DFT results

Compound & Symmetry & Functional & Result \\
\hline
KLiBe2Cl6 & R-3 & r²SCAN+rVV10 & electron mass (in the ab plane) 0.50 m_e; electron mass (along c) 0.45 m_e \\
RbAsSe$_{2}$ & #15 & r²SCAN+rVV10 & electron mass (at 23° from [101]) 0.51 m_e; electron mass (along b) 3.0 m_e; electron mass (at 24° from [10−1]) 3.6 m_e \\
SrCaMg$_{2}$Cl$_{8}$ & #10 & r²SCAN+rVV10 & electron mass (along b) 0.42 m_e; electron mass (along [101]) 0.54 m_e; electron mass (at 2° from [10−1]) 1.0 m_e \\
LuAgTe$_{2}$ & #164 & r²SCAN+rVV10 & electron mass (in the ab plane) 0.38 m_e; electron mass (along c) 1.6 m_e \\
LiCa2Br5 & Cmcm & r²SCAN+rVV10 & electron mass (along b) 1.1 m_e; electron mass (along a) 1.2 m_e; electron mass (along c) 2.1 m_e \\
Na$_{2}$CePrS$_{4}$ & #10 & r2SCAN & electron mass (along b) 0.84 m_e; electron mass (at 8° from the normal to the bc plane) 0.87 m_e; electron mass (at 8° from c) 1.1 m_e \\
Rb2BO3 & P63/mmc & r2SCAN & electron mass (in the ab plane) 7.0 m_e; electron mass (along c) 20 m_e \\
CsZnAlAs$_{2}$ & #67 & r²SCAN+rVV10 & electron mass (along c) 0.24 m_e; electron mass (along a) 0.25 m_e; electron mass (along b) 2.0 m_e \\
AuAlS$_{2}$ & #15 & r²SCAN+rVV10 & electron mass (at 19° from a) 0.55 m_e; electron mass (at 19° from the normal to the ab plane) 0.80 m_e; electron mass (along b) 1.6 m_e \\
Pr$_{6}$N$_{3}$S$_{4}$Br & #62 & r2SCAN & electron mass (along a) 1.4 m_e; electron mass (along b) 1.5 m_e; electron mass (along c) 11 m_e \\
Cs$_{3}$Ce$_{2}$AcSe$_{6}$ & #12 & r²SCAN+rVV10 & electron mass (at 7° from a) 9.1 m_e; electron mass (along b) 9.1 m_e; electron mass (at 7° from the normal to the ab plane) 13 m_e \\
Na$_{5}$Eu$_{4}$Si$_{4}$O$_{16}$F & #82 & r2SCAN & electron mass (in the ab plane) 25 m_e; electron mass (along c) 38 m_e \\
CrBr2 & C2/m & r²SCAN+U+rVV10 & electron mass (at 25° from the normal to the ab plane) 3.8 m_e; electron mass (along b) 6.1 m_e \\
Sr$_{4}$SbTe$_{2}$Br & #139 & r²SCAN+rVV10 & electron mass (in the ab plane) 0.36 m_e; electron mass (along c) 0.39 m_e \\
Cr$_{3}$(PO$_{4}$)$_{2}$ & #14 & r²SCAN+U & electron mass (normal to the ab plane) 5.2 m_e; electron mass (along b) 47 m_e \\
AsS2 & P21 & r²SCAN+rVV10 & electron mass (along b) 0.30 m_e; electron mass (at 23° from the normal to the bc plane) 1.5 m_e; electron mass (at 23° from c) 2.0 m_e \\
Rb$_{4}$OF$_{2}$ & #55 & r²SCAN+rVV10 & electron mass (along a) 0.45 m_e; electron mass (along c) 0.45 m_e; electron mass (along b) 0.48 m_e \\
C$_{14}$H$_{12}$O$_{3}$ & #2 & r²SCAN+rVV10 & electron mass (at 5° from a) 1.3 m_e; electron mass (at 8° from the normal to the ac plane) 12 m_e \\
mangangordonite (MnAl$_{2}$(PO$_{4}$)$_{2}$(OH)$_{2}$·8H$_{2}$O) & - & r²SCAN+U & electron mass (at 15° from the normal to the ab plane) 0.50 m_e; electron mass (at 8° from [1−10]) 0.51 m_e; electron mass (at 29° from [110]) 0.53 m_e \\
BiZrO4 & P-1 & r2SCAN & electron mass (at 5° from [01−1]) 0.72 m_e; electron mass (at 24° from [1−1−1]) 1.2 m_e; electron mass (at 13° from [111]) 2.1 m_e \\
CaMg$_{14}$FeO$_{16}$ & #123 & r²SCAN+U & electron mass (along c) 29 m_e \\
LaAg(CO$_{3}$)$_{2}$ & #15 & r2SCAN & electron mass (at 16° from [101]) 0.62 m_e; electron mass (along b) 0.95 m_e; electron mass (at 3° from [10−1]) 1.1 m_e \\
SrZnAsH & #156 & r2SCAN & electron mass (in the ab plane) 0.16 m_e; electron mass (along c) 1.2 m_e \\
LaMoO$_{4}$ & #15 & r²SCAN+U & electron mass (at 16° from the normal to the ab plane) 0.90 m_e; electron mass (along b) 1.4 m_e; electron mass (at 16° from a) 2.3 m_e \\